DFT results

| crystal | symmetry | theory | average volume per atom [Å^3/atom] |
|---|---|---|---|
| AuSc31Se32S16 | C2/m | r²SCANh | 23.3 |
| YbGeF$_6$ | R$\bar{3}$ | DFT (r2SCAN) | 14.8 |
| ReRbO$_4$ | Pnma | r²SCAN+rVV10 | 18.0 |
| Au$_2$V$_4$C$_3$ | P$\bar{3}$m1 | DFT (r2SCAN) | 11.4 |
| Sn$_5$Sr$_4$As$_6$ | P3m1 | r²SCAN+rVV10 | 28.7 |
| Pt$_3$BaP$_2$ | C2/m | DFT (r2SCAN) | 20.3 |
| GdMg3Be(BF4)7F4 | P1 | r²SCAN+rVV10 | 10.8 |
| WMoO6 | Pnma | hybrid DFT (HSE06) | 14.2 |
| YPr$_2$Na$_3$O$_6$ | C2/c | r²SCAN+rVV10 | 14.8 |
| IrB | Cmcm | DFT (PBEsol) | 11.1 |
| ZnHgAsI | Pmma | HSE06+D3 | 29.1 |
| Bi12In19IrO48 | P-1 | r²SCANh | 14.7 |